Calculated properties

r2SCAN, from the elastic constants gives Ti4AgGaC2 [P-6m2] a longitudinal sound speed of a polycrystal of 6.46 km/s, a shear sound speed of a polycrystal of 3.66 km/s and a Debye temperature from the elastic constants of 496 K.
r2SCAN, from the elastic constants gives Ag16ZnBe7Ge8S32 [I-4] a longitudinal sound speed of a polycrystal of 4.69 km/s, a shear sound speed of a polycrystal of 2.19 km/s and a Debye temperature from the elastic constants of 268 K.